Heusler Cu2ZrAl in Fm-3m | r2SCAN | D_calc: 6.82 g/cc | DOS(EF): 0.30 per eV per atom
Li₂PtS₃ in No. 12 | PBE | formation energy per atom: -0.81 eV atom⁻¹
Li4Sr3V2N6 in C2/m | HSE06 | calculated smallest valence-to-conduction band separation at the same k-point: 0.93 eV
KAsSeS in No. 8 | rev-vdW-DF2 | average volume per atom: 28.1 Å3/atom